Computed values

- amorphous InGaZnO4 of low density (4.75 g/cm³), O atom (bonded to 2 In, 1 Ga and 1 Zn; 2.86 Å from the defect) at an O vacancy holding one H (charge +1; as H on metal; the missing O was bonded to 2 In and 1 Ga; nearest metals Ga at 1.8 Å, In at 2.3 Å, In at 2.4 Å, Ga at 3.3 Å and Zn at 3.4 Å): HSE06 on r²SCAN geometries (remark: such values missed their lab check; a learned potential made the glass) ¹⁷O C_Q 1.16 MHz